First-principles data

Calculations on Hf3CuGa3 [C2/m] with DFT (r2SCAN) yield a B_0 of 137 GPa.
With DFT (PBEsol), we obtain for TiTa2Se4 [C2/m] a B_0 of 100 GPa.
With DFT (r2SCAN), we obtain for Mg2Rh3Sn [Cmmm] a B_0 of 148 GPa.
With DFT (r2SCAN), we obtain for Mg2PtCu3 [R-3m] a B_0 of 124 GPa.
With DFT (r2SCAN), we obtain for ErCu4P2 [P4_2/mnm] a B_0 of 136 GPa.
With DFT (r2SCAN), we obtain for Hf2RuAl3 [P63/mmc] a B_0 of 155 GPa.
With r2SCAN+rVV10, we obtain for Cs3Te22 [I4/m] a B_0 of 21 GPa.
With r2SCAN+rVV10, we obtain for GeAs4Se4 [P-3m1] a B_0 of 42 GPa.